Calculated properties

Crystal  Space group  Functional  Result
FrLaS₂  R-3m, rhombohedral  r²SCAN+rVV10  mean Bader charge (Fr) 0.79 e; mean Bader charge (La) 1.93 e; mean Bader charge (S) -1.36 e
Tl₃Y₂NpS₆  C2/m, monoclinic  r²SCAN+rVV10  mean Bader charge (Tl) 0.61 e; mean Bader charge (Y) 2.01 e; mean Bader charge (Np) 1.89 e; mean Bader charge (S) -1.29 e